First-principles data

Compound  Space group  System  Functional  Result
LaSiGeTaO$_{8}$  I-4m2, no. 119  (100) surface, t$_{film}$ = 10.4 Å  PBEsol  electron affinity χ 4.35 eV
CoCu$_{4}$  C2/m, no. 12  -  LDA  N(E) within ~0.4 eV of E$_{F}$ 0.714 states/eV per atom; spin polarization near E$_{F}$ -53.23 %; largest local magnetic moment (spin contribution) 1.411 μB
ordered Ge$_{0.5}$Si$_{0.5}$O$_{2}$  P2$_{1}$, no. 4  (001) surface, t$_{film}$ = 14.0 Å  PBEsol  ionisation energy 8.06 eV
InSb  -  (100) film, about 8 Å thick, with Bi for the outermost Sb  PBEsol  theoretical VBM–CBM gap 0.00 eV
FeSbO$_{4}$ (iron(III) antimonate)  I4$_{1}$md, no. 109  -  CHGNet 0.3.0 (machine-learned potential)  atomic volume 11.5 Å³/atom
ordered Ge$_{0.625}$Si$_{0.375}$  R3m, no. 160  neutral Ge self-interstitial (Ge$_{i}$), supercell size: 32 atoms, chemical potential limit: Si-rich  PBEsol  energy of formation 2.99 eV
Mg$_{2}$ZnO$_{3}$  Immm, no. 71  (001) surface, t$_{film}$ = 9.1 Å  PBE  ionisation energy 4.41 eV
B1 tantalum monocarbide  -  -  PBE  N(E) within ~0.2 eV of E$_{F}$ 0.320 states/eV per atom; Fermi-surface average of v$_{F}$ 9.474 10⁵ m/s
Ga2AlNP2  Imm2  (100) surface, 5.4 Å film  HSE06@PBE  electron affinity χ 4.53 eV
GeSn$_{2}$N$_{4}$  Pm, no. 6  C atom occupying a N lattice site (C$_{N}$) (site 8 of 8), 1 out of 16  PBE  a-axis length 8.629 Å; unit-cell parameter b 3.363 Å; c-axis length 8.769 Å; average nearest-neighbor distance at the 3-coordinate dopant site 2.075 Å; volumetric strain based on volume per atom 2.123 %
Ti$_{3}$CN$_{2}$  Immm, no. 71  (001) surface, t$_{film}$ = 4.5 Å  WC  vacuum work function 2.87 eV
Cs$_{2}$Pd$_{3}$S$_{4}$  Fmmm, no. 69  -  PBEsol  Debye temperature derived from elastic moduli 156.3 K